We ran hybrid DFT (HSE06) on K2VP2S7 [C2/m] and found that its calculated band gap is 2.12 eV.

We ran hybrid DFT (HSE06) on NaCa2SbCl8 [P2/m, #10] and found that its calculated band gap is 3.86 eV.

When SrSnSiO5 [C2/c] is calculated with GW (G0W0@r2SCAN), the calculated band gap is 6.06 eV.

When Li3NbO4 (lithium niobium oxide) [I-43m, #217] is calculated with GW (G0W0@r2SCAN), the calculated band gap is 6.41 eV.

When LaAuTeS [Pbcm] is calculated with r2SCAN+rVV10, the calculated band gap is 0.83 eV.

We ran r2SCAN+U on Na2BaCoV2O8 [P-3, #147] and found that its calculated band gap is 2.80 eV.

When CsTlGa2Cl8 [R-3] is calculated with hybrid DFT (HSE06), the calculated band gap is 5.39 eV.

When CaGa2S4 [Fddd] is calculated with hybrid DFT (HSE06), the calculated band gap is 3.95 eV. When it is measured, the band gap is 4.2 eV (orthorhombic).

We ran hybrid DFT (HSE06) on TaVO5 (tantalum vanadium oxide) [P4/n, #85] and found that its calculated band gap is 3.32 eV.

When C4H15NO12Si5 [P2_1, #4] is calculated with hybrid DFT (HSE06), the calculated band gap is 7.34 eV.

We ran hybrid DFT (HSE06) on Fe3Cl8 (iron chloride) [C2/m, #12] and found that its calculated band gap is 2.61 eV.

When intermetallic Ba4Au2In [Cmmm, #65] is calculated with DFT (r2SCAN), the calculated band gap is 0.00 eV.